Relaxed structures from a DFT study of Si on Ir's site at the 1/2⟨110⟩ 60° dislocation in Ir (Fm-3m)

They can include metastable forms and reference structures, such as a clean host or a free molecule. Learned potentials proposed many of the starting structures, and made any amorphous part.

The defect in the dipole's cell (Ir629Si), relaxed in PBEsol with the first 420 atoms held:
630
Lattice="41.2196 0 -0.6772 1.2199 26.5685 0.7014 0 0 8.1259" pbc="T T T"
Ir 34.02 0.874 -0.262
Ir 29.19 1.041 -0.292
Ir 24.336 1.26 -0.314
Ir 35.643 3.057 -0.193
Ir 30.854 3.17 -0.224
Ir 26.027 3.374 -0.24
Ir 32.51 5.323 -0.163
Ir 27.737 5.492 -0.171
Ir 22.82 5.698 -0.175
Ir 40.429 3.069 -0.131
Ir 37.247 5.254 -0.142
Ir 34.148 7.5 -0.118
Ir 38.822 7.468 -0.115
Ir 29.502 7.641 -0.119
Ir 24.94 7.872 -0.109
Ir 20.484 8.04 -0.073
Ir 35.735 9.694 -0.085
Ir 31.114 9.81 -0.072
Ir 26.536 10.019 -0.053
Ir 16.011 7.983 0.024
Ir 21.998 10.23 -0.01
Ir 32.693 11.983 -0.032
Ir 28.119 12.183 -0.007
Ir 23.564 12.403 0.025
Ir 29.71 14.351 0.036
Ir 17.475 10.246 0.074
Ir 19.005 12.484 0.07
Ir 25.146 14.57 0.064
Ir 15.953 14.682 0.139
Ir 20.551 14.695 0.09
Ir 31.289 16.51 0.081
Ir 26.728 16.74 0.107
Ir 22.118 16.889 0.12
Ir 32.864 18.65 0.14
Ir 12.946 10.178 0.213
Ir 14.444 12.432 0.158
Ir 28.342 18.902 0.157
Ir 23.715 19.074 0.159
Ir 30.177 21.048 0.21
Ir 25.382 21.24 0.206
Ir 11.497 7.925 0.259
Ir 31.897 23.159 0.285
Ir 27.056 23.379 0.269
Ir 28.732 25.497 0.338
Ir 23.893 25.694 0.313
Ir 33.594 25.281 0.363
Ir 2.274 7.549 0.544
Ir 6.922 7.704 0.468
Ir 3.997 3.19 0.607
Ir 0.762 5.301 0.563
Ir 5.506 5.436 0.586
Ir 8.803 3.365 0.669
Ir 10.305 5.602 0.677
Ir 12.145 1.304 0.775
Ir 17.028 1.386 0.948
Ir 13.699 3.519 0.879
Ir 21.9 1.357 1.022
Ir 18.641 3.585 1.041
Ir 31.609 0.943 1.074
Ir 26.766 1.15 1.052
Ir 33.252 3.097 1.143
Ir 28.447 3.265 1.122
Ir 23.597 3.489 1.104
Ir 15.245 5.711 1.092
Ir 38.034 3.048 1.187
Ir 34.88 5.274 1.2
Ir 39.614 5.263 1.228
Ir 30.131 5.398 1.186
Ir 25.317 5.599 1.183
Ir 20.22 5.746 1.175
Ir 36.484 7.469 1.239
Ir 41.159 7.496 1.235
Ir 31.819 7.558 1.235
Ir 27.206 7.746 1.238
Ir 18.258 8.008 1.315
Ir 22.705 7.995 1.259
Ir 33.421 9.737 1.276
Ir 28.818 9.905 1.289
Ir 24.265 10.141 1.319
Ir 34.992 11.925 1.309
Ir 30.401 12.073 1.334
Ir 19.733 10.259 1.379
Ir 25.842 12.299 1.363
Ir 21.284 12.469 1.398
Ir 31.987 14.239 1.375
Ir 27.432 14.466 1.405
Ir 22.851 14.649 1.43
Ir 13.752 7.978 1.495
Ir 15.216 10.219 1.49
Ir 16.726 12.467 1.462
Ir 13.652 14.636 1.533
Ir 18.251 14.704 1.465
Ir 29.015 16.632 1.451
Ir 24.428 16.827 1.468
Ir 15.171 16.891 1.512
Ir 19.802 16.921 1.481
Ir 30.62 18.785 1.506
Ir 26.037 19 1.513
Ir 16.707 19.131 1.51
Ir 21.382 19.122 1.511
Ir 13.537 21.285 1.504
Ir 18.272 21.353 1.531
Ir 15.081 23.522 1.514
Ir 11.82 25.629 1.454
Ir 12.154 12.372 1.579
Ir 32.638 20.94 1.566
Ir 27.77 21.151 1.564
Ir 23.007 21.306 1.554
Ir 29.471 23.274 1.63
Ir 24.653 23.467 1.613
Ir 19.867 23.557 1.579
Ir 16.652 25.742 1.564
Ir 21.483 25.749 1.647
Ir 9.222 7.81 1.74
Ir 10.664 10.097 1.656
Ir 31.159 25.386 1.703
Ir 26.309 25.604 1.682
Ir 1.602 3.119 1.934
Ir 3.131 5.362 1.928
Ir 4.603 7.618 1.871
Ir 6.399 3.274 1.99
Ir 7.892 5.521 1.958
Ir 9.719 1.218 2.072
Ir 11.224 3.461 2.081
Ir 14.583 1.353 2.225
Ir 19.468 1.397 2.347
Ir 16.165 3.555 2.34
Ir 12.782 5.647 2.277
Ir 34.02 0.874 2.447
Ir 29.19 1.041 2.416
Ir 24.336 1.26 2.395
Ir 21.138 3.581 2.435
Ir 35.643 3.057 2.515
Ir 30.854 3.17 2.485
Ir 26.027 3.374 2.469
Ir 32.51 5.323 2.546
Ir 27.737 5.492 2.538
Ir 17.706 5.741 2.507
Ir 22.82 5.698 2.534
Ir 40.429 3.069 2.577
Ir 37.247 5.254 2.567
Ir 34.148 7.5 2.59
Ir 38.822 7.468 2.594
Ir 29.502 7.641 2.589
Ir 24.94 7.872 2.6
Ir 20.484 8.04 2.636
Ir 35.735 9.694 2.624
Ir 31.114 9.81 2.636
Ir 16.011 7.983 2.732
Ir 26.536 10.019 2.656
Ir 21.998 10.23 2.698
Ir 32.693 11.983 2.677
Ir 28.119 12.183 2.702
Ir 23.564 12.403 2.733
Ir 29.71 14.351 2.745
Ir 17.475 10.246 2.783
Ir 19.005 12.484 2.778
Ir 25.146 14.57 2.772
Ir 15.953 14.682 2.848
Ir 20.551 14.695 2.799
Ir 31.289 16.51 2.79
Ir 26.728 16.74 2.816
Ir 17.486 16.921 2.847
Ir 22.118 16.889 2.828
Ir 32.864 18.65 2.849
Ir 12.688 23.464 2.837
Ir 12.946 10.178 2.922
Ir 14.444 12.432 2.867
Ir 28.342 18.902 2.866
Ir 14.371 19.093 2.871
Ir 19.045 19.142 2.863
Ir 23.715 19.074 2.867
Ir 30.177 21.048 2.919
Ir 25.382 21.24 2.915
Ir 15.905 21.333 2.87
Ir 20.639 21.343 2.898
Ir 17.475 23.554 2.904
Ir 14.233 25.7 2.857
Ir 11.497 7.925 2.968
Ir 31.897 23.159 2.993
Ir 27.056 23.379 2.977
Ir 22.258 23.529 2.953
Ir 28.732 25.497 3.046
Ir 23.893 25.694 3.022
Ir 19.07 25.762 2.969
Ir 33.594 25.281 3.072
Ir 6.922 7.704 3.177
Ir 3.997 3.19 3.316
Ir 0.762 5.301 3.272
Ir 5.506 5.436 3.295
Ir 2.274 7.549 3.253
Ir 8.803 3.365 3.377
Ir 10.305 5.602 3.386
Ir 12.145 1.304 3.484
Ir 13.699 3.519 3.587
Ir 17.028 1.386 3.657
Ir 21.9 1.357 3.731
Ir 18.641 3.585 3.749
Ir 31.609 0.943 3.783
Ir 26.766 1.15 3.761
Ir 28.447 3.265 3.831
Ir 23.597 3.489 3.813
Ir 15.245 5.711 3.801
Ir 38.034 3.048 3.895
Ir 33.252 3.097 3.852
Ir 34.88 5.274 3.908
Ir 39.614 5.263 3.937
Ir 30.131 5.398 3.894
Ir 25.317 5.599 3.892
Ir 20.22 5.746 3.883
Ir 36.484 7.469 3.947
Ir 41.159 7.496 3.944
Ir 31.819 7.558 3.943
Ir 27.206 7.746 3.947
Ir 18.258 8.008 4.023
Ir 22.705 7.995 3.968
Ir 33.421 9.737 3.985
Ir 28.818 9.905 3.998
Ir 24.265 10.141 4.028
Ir 34.992 11.925 4.018
Ir 30.401 12.073 4.043
Ir 19.733 10.259 4.088
Ir 25.842 12.299 4.071
Ir 21.284 12.469 4.106
Ir 31.987 14.239 4.084
Ir 27.432 14.466 4.114
Ir 22.851 14.649 4.139
Ir 13.752 7.978 4.203
Ir 15.216 10.219 4.199
Ir 16.726 12.467 4.17
Ir 13.652 14.636 4.241
Ir 18.251 14.704 4.174
Ir 29.015 16.632 4.16
Ir 24.428 16.827 4.177
Ir 15.171 16.891 4.221
Ir 19.802 16.921 4.19
Ir 30.62 18.785 4.215
Ir 26.037 19 4.222
Ir 16.707 19.132 4.218
Ir 21.382 19.122 4.219
Ir 13.537 21.285 4.213
Ir 18.272 21.353 4.239
Ir 15.081 23.522 4.222
Ir 11.82 25.629 4.163
Ir 12.154 12.372 4.288
Ir 32.638 20.94 4.275
Ir 27.77 21.151 4.273
Ir 23.007 21.306 4.263
Ir 29.471 23.274 4.339
Ir 24.653 23.467 4.322
Ir 19.867 23.557 4.287
Ir 16.652 25.742 4.273
Ir 9.222 7.81 4.449
Ir 10.664 10.097 4.365
Ir 31.159 25.386 4.411
Ir 26.309 25.604 4.39
Ir 21.483 25.749 4.355
Ir 1.602 3.119 4.642
Ir 3.131 5.362 4.637
Ir 4.603 7.618 4.579
Ir 6.399 3.274 4.699
Ir 7.892 5.521 4.667
Ir 9.719 1.218 4.78
Ir 11.224 3.461 4.79
Ir 14.583 1.353 4.933
Ir 16.165 3.555 5.048
Ir 12.782 5.647 4.985
Ir 29.19 1.041 5.125
Ir 24.336 1.26 5.103
Ir 19.468 1.397 5.056
Ir 21.138 3.581 5.144
Ir 34.02 0.874 5.156
Ir 35.643 3.057 5.224
Ir 30.854 3.17 5.194
Ir 26.027 3.374 5.178
Ir 27.737 5.492 5.246
Ir 17.706 5.741 5.216
Ir 22.82 5.698 5.243
Ir 40.429 3.069 5.286
Ir 32.51 5.323 5.254
Ir 37.247 5.254 5.275
Ir 34.148 7.5 5.299
Ir 38.822 7.468 5.302
Ir 29.502 7.641 5.298
Ir 24.94 7.872 5.308
Ir 20.484 8.04 5.344
Ir 35.735 9.694 5.333
Ir 31.114 9.81 5.345
Ir 16.011 7.983 5.441
Ir 26.536 10.019 5.365
Ir 21.998 10.23 5.407
Ir 32.693 11.983 5.385
Ir 28.119 12.183 5.411
Ir 23.564 12.403 5.442
Ir 17.475 10.246 5.492
Ir 19.005 12.484 5.487
Ir 29.71 14.351 5.454
Ir 25.146 14.57 5.481
Ir 20.551 14.695 5.508
Ir 31.289 16.51 5.499
Ir 26.728 16.74 5.525
Ir 22.118 16.889 5.537
Ir 12.688 23.464 5.546
Ir 12.946 10.178 5.63
Ir 14.444 12.432 5.576
Ir 15.953 14.682 5.556
Ir 17.486 16.921 5.556
Ir 32.864 18.65 5.557
Ir 28.342 18.902 5.574
Ir 14.371 19.093 5.58
Ir 19.045 19.142 5.572
Ir 23.715 19.074 5.576
Ir 30.177 21.048 5.628
Ir 25.382 21.24 5.623
Ir 15.905 21.333 5.579
Ir 20.639 21.343 5.607
Ir 17.475 23.554 5.613
Ir 14.233 25.7 5.565
Ir 11.497 7.925 5.676
Ir 31.897 23.159 5.702
Ir 27.056 23.379 5.686
Ir 22.258 23.529 5.662
Ir 23.893 25.694 5.73
Ir 19.07 25.762 5.678
Ir 33.594 25.281 5.78
Ir 28.732 25.497 5.755
Ir 6.922 7.704 5.885
Ir 3.997 3.19 6.024
Ir 0.762 5.301 5.981
Ir 5.506 5.436 6.003
Ir 2.274 7.549 5.961
Ir 8.803 3.365 6.086
Ir 10.305 5.602 6.094
Ir 12.145 1.304 6.192
Ir 13.699 3.519 6.296
Ir 17.028 1.386 6.366
Ir 21.9 1.357 6.439
Ir 31.609 0.943 6.492
Ir 26.766 1.15 6.47
Ir 28.447 3.265 6.539
Ir 23.597 3.489 6.521
Ir 18.641 3.585 6.458
Ir 15.245 5.711 6.509
Ir 38.034 3.048 6.604
Ir 33.252 3.097 6.561
Ir 34.88 5.274 6.617
Ir 39.614 5.263 6.645
Ir 30.131 5.398 6.603
Ir 25.317 5.599 6.6
Ir 20.22 5.746 6.592
Ir 36.484 7.469 6.656
Ir 41.159 7.496 6.652
Ir 31.819 7.558 6.652
Ir 27.206 7.746 6.655
Ir 18.258 8.008 6.732
Ir 22.705 7.995 6.677
Ir 33.421 9.737 6.694
Ir 28.818 9.905 6.707
Ir 24.265 10.141 6.737
Ir 34.992 11.925 6.726
Ir 19.733 10.259 6.796
Ir 30.401 12.073 6.752
Ir 25.842 12.299 6.78
Ir 21.284 12.469 6.815
Ir 31.987 14.239 6.792
Ir 27.432 14.466 6.823
Ir 22.851 14.649 6.848
Ir 13.752 7.978 6.912
Ir 15.216 10.219 6.908
Ir 16.726 12.467 6.879
Ir 18.251 14.704 6.882
Ir 29.015 16.632 6.869
Ir 24.428 16.827 6.886
Ir 15.171 16.891 6.929
Ir 19.802 16.921 6.899
Ir 30.62 18.785 6.923
Ir 26.037 19 6.931
Ir 16.707 19.132 6.927
Ir 21.382 19.122 6.928
Ir 13.537 21.285 6.922
Ir 18.272 21.353 6.948
Ir 15.081 23.522 6.931
Ir 11.82 25.629 6.871
Ir 12.154 12.372 6.997
Ir 13.652 14.636 6.95
Ir 32.638 20.94 6.983
Ir 27.77 21.151 6.981
Ir 23.007 21.306 6.971
Ir 29.471 23.274 7.048
Ir 24.653 23.467 7.03
Ir 19.867 23.557 6.996
Ir 16.652 25.742 6.982
Ir 10.664 10.097 7.074
Ir 31.159 25.386 7.12
Ir 26.309 25.604 7.099
Ir 21.483 25.749 7.064
Ir 9.222 7.81 7.158
Ir 3.131 5.362 7.346
Ir 4.603 7.618 7.288
Ir 1.602 3.119 7.351
Ir 6.399 3.274 7.407
Ir 7.892 5.521 7.376
Ir 9.719 1.218 7.489
Ir 11.224 3.461 7.498
Ir 14.583 1.353 7.642
Ir 12.782 5.647 7.694
Ir 19.468 1.397 7.765
Ir 16.165 3.555 7.757
Ir 21.138 3.581 7.852
Ir 17.706 5.741 7.925
Ir 17.486 16.921 8.265
Ir 14.371 19.093 8.289
Ir 19.045 19.142 8.28
Ir 15.905 21.333 8.287
Ir 20.639 21.343 8.316
Ir 12.688 23.464 8.254
Ir 17.475 23.554 8.321
Ir 14.233 25.7 8.274
Ir 22.258 23.529 8.371
Ir 19.07 25.762 8.387
Ir 38.846 0.856 -0.199
Ir 40.366 9.703 -0.108
Ir 37.295 11.906 -0.061
Ir 40.359 16.395 -0.053
Ir 38.831 14.14 -0.047
Ir 34.268 14.158 0.005
Ir 35.826 16.355 0.036
Ir 37.313 18.583 0.104
Ir 41.893 18.681 0.057
Ir 11.352 14.571 0.229
Ir 35.214 20.876 0.219
Ir 9.859 12.288 0.302
Ir 40.217 20.887 0.261
Ir 36.824 23.02 0.339
Ir 8.375 9.993 0.386
Ir 5.271 12.086 0.449
Ir 6.762 14.384 0.355
Ir 41.764 23.082 0.428
Ir 38.457 25.218 0.421
Ir 3.773 9.812 0.505
Ir 2.176 14.215 0.524
Ir 3.673 16.486 0.452
Ir 2.461 0.944 0.604
Ir 0.672 11.953 0.558
Ir 7.285 1.116 0.677
Ir 36.43 0.848 1.117
Ir 38.052 9.686 1.261
Ir 39.595 11.922 1.27
Ir 36.549 14.126 1.339
Ir 41.108 14.16 1.263
Ir 38.09 16.358 1.349
Ir 2.133 25.264 1.275
Ir 33.559 16.405 1.418
Ir 39.558 18.618 1.416
Ir 3.96 20.882 1.411
Ir 5.471 23.198 1.394
Ir 6.973 25.441 1.382
Ir 35.091 18.575 1.482
Ir 12.035 19.036 1.529
Ir 8.79 21.142 1.479
Ir 10.291 23.388 1.456
Ir 9.055 14.486 1.642
Ir 10.545 16.769 1.579
Ir 7.398 18.87 1.614
Ir 37.761 20.861 1.589
Ir 7.565 12.188 1.732
Ir 5.952 16.578 1.698
Ir 39.305 23.049 1.731
Ir 34.338 23.054 1.657
Ir 36.023 25.221 1.744
Ir 6.079 9.892 1.807
Ir 4.469 14.286 1.792
Ir 40.904 25.243 1.827
Ir 0.049 0.882 1.905
Ir 1.461 9.747 1.897
Ir 2.972 12.014 1.865
Ir 1.407 16.427 1.906
Si 2.818 18.68 1.88
Ir 4.869 1.027 1.996
Ir 1.398 20.895 2.344
Ir 38.847 0.856 2.51
Ir 40.366 9.701 2.6
Ir 37.293 11.903 2.647
Ir 40.346 16.379 2.647
Ir 38.828 14.136 2.663
Ir 34.267 14.158 2.714
Ir 35.827 16.354 2.745
Ir 3.035 23.068 2.672
Ir 4.547 25.342 2.695
Ir 37.312 18.58 2.812
Ir 41.773 18.643 2.752
Ir 6.399 21.049 2.815
Ir 11.169 21.221 2.848
Ir 7.886 23.299 2.78
Ir 9.405 25.544 2.772
Ir 11.352 14.57 2.937
Ir 12.856 16.84 2.893
Ir 9.712 18.961 2.912
Ir 35.212 20.877 2.929
Ir 9.859 12.287 3.011
Ir 8.241 16.685 2.987
Ir 5.004 18.78 2.954
Ir 40.2 20.885 2.972
Ir 36.823 23.021 3.048
Ir 8.376 9.992 3.094
Ir 6.76 14.387 3.065
Ir 3.669 16.459 3.148
Ir 41.757 23.071 3.142
Ir 38.457 25.218 3.13
Ir 3.773 9.811 3.213
Ir 5.271 12.088 3.156
Ir 2.175 14.214 3.231
Ir 2.459 0.944 3.312
Ir 0.671 11.948 3.268
Ir 7.291 1.121 3.386
Ir 36.43 0.849 3.826
Ir 38.051 9.684 3.97
Ir 39.591 11.913 3.979
Ir 36.549 14.125 4.047
Ir 41.109 14.16 3.97
Ir 2.131 25.258 3.982
Ir 33.561 16.405 4.126
Ir 38.088 16.355 4.059
Ir 39.54 18.63 4.141
Ir 4.018 20.958 4.131
Ir 5.48 23.207 4.099
Ir 6.987 25.452 4.09
Ir 35.095 18.576 4.195
Ir 12.039 19.036 4.238
Ir 8.787 21.144 4.183
Ir 10.293 23.389 4.164
Ir 9.055 14.484 4.349
Ir 10.547 16.77 4.287
Ir 7.375 18.874 4.298
Ir 37.74 20.862 4.3
Ir 7.567 12.183 4.439
Ir 5.947 16.588 4.401
Ir 39.294 23.043 4.441
Ir 34.337 23.055 4.365
Ir 6.079 9.896 4.518
Ir 4.468 14.282 4.507
Ir 2.829 18.633 4.539
Ir 36.024 25.221 4.453
Ir 40.899 25.236 4.532
Ir 0.05 0.877 4.613
Ir 1.462 9.747 4.606
Ir 2.969 12.007 4.574
Ir 1.391 16.41 4.609
Ir 4.871 1.028 4.705
Ir 1.442 20.925 5.063
Ir 38.847 0.854 5.219
Ir 40.367 9.702 5.309
Ir 37.293 11.904 5.356
Ir 38.83 14.137 5.372
Ir 34.268 14.159 5.423
Ir 40.351 16.388 5.36
Ir 41.815 18.65 5.409
Ir 3.041 23.084 5.385
Ir 4.552 25.346 5.403
Ir 35.828 16.356 5.455
Ir 37.327 18.58 5.533
Ir 6.409 21.053 5.526
Ir 7.888 23.302 5.488
Ir 9.406 25.545 5.48
Ir 11.352 14.57 5.645
Ir 12.856 16.839 5.602
Ir 9.69 18.961 5.614
Ir 35.199 20.877 5.638
Ir 11.165 21.219 5.555
Ir 9.86 12.287 5.72
Ir 8.246 16.677 5.689
Ir 5.096 18.764 5.739
Ir 40.216 20.882 5.68
Ir 8.377 9.992 5.803
Ir 6.767 14.383 5.769
Ir 36.818 23.019 5.757
Ir 41.758 23.073 5.847
Ir 38.457 25.216 5.839
Ir 3.773 9.811 5.923
Ir 5.267 12.104 5.864
Ir 2.176 14.214 5.942
Ir 3.669 16.485 5.865
Ir 2.461 0.944 6.021
Ir 0.671 11.953 5.976
Ir 7.29 1.122 6.095
Ir 36.43 0.848 6.534
Ir 38.051 9.684 6.678
Ir 39.592 11.915 6.687
Ir 41.109 14.167 6.683
Ir 2.128 25.265 6.69
Ir 36.549 14.126 6.757
Ir 33.559 16.404 6.834
Ir 38.093 16.356 6.771
Ir 4.009 20.971 6.811
Ir 5.484 23.207 6.815
Ir 6.986 25.452 6.798
Ir 35.088 18.576 6.901
Ir 39.573 18.626 6.853
Ir 12.028 19.035 6.942
Ir 8.793 21.144 6.895
Ir 10.291 23.388 6.873
Ir 10.547 16.768 6.996
Ir 7.402 18.87 7.016
Ir 37.757 20.864 7.007
Ir 7.565 12.188 7.148
Ir 9.056 14.485 7.059
Ir 5.957 16.569 7.102
Ir 39.305 23.046 7.149
Ir 34.337 23.055 7.075
Ir 6.079 9.894 7.222
Ir 4.472 14.281 7.208
Ir 36.023 25.221 7.162
Ir 40.901 25.242 7.243
Ir 0.05 0.881 7.323
Ir 1.461 9.747 7.315
Ir 2.97 12.011 7.284
Ir 1.399 16.426 7.325
Ir 2.853 18.649 7.307
Ir 4.872 1.029 7.413
Ir 1.463 20.938 7.776
Ir 3.051 23.088 8.104
Ir 4.55 25.347 8.11
Ir 6.401 21.053 8.238
Ir 7.891 23.303 8.197
Ir 9.408 25.545 8.189
Ir 12.856 16.84 8.31
Ir 9.71 18.961 8.33
Ir 11.169 21.221 8.265
Ir 8.243 16.682 8.401
Ir 5.157 18.736 8.413
